DFT results

Calculations on Au₂Y (I4/mmm) (on the lattice of ScAu2) with DFT (r2SCAN) yield a density of states within about 0.2 eV of the Fermi energy of 0.315 states/eV per atom and an average v_F of 7.256 10⁵ m/s.

With DFT-PBEsol, we obtain for Ni5Ge3 (C2/c) an average volume per atom of 12.0 Å3/atom.

With DFT-PBE, we obtain for ordered Hf₀.₅Ti₀.₅GeO₄ (Cm) (remark: doubtful) a m_e* of 3.66 mₑ.

Measurements on GeMg2O4 (spinel, Fd-3m) find an optical gap of 5.1 eV (film, spectroscopic ellipsometry). Calculations on gamma-GeMg₂O₄ (-1% biaxial strain in the (110) plane) with HSE06@PBE yield a calculated band gap of 5.18 eV.